formula; symmetry; functional; shear modulus [GPa]; modulus of elasticity in tension [GPa]
As1 Ga3 O6; #160; r2SCAN+rVV10; 34; 93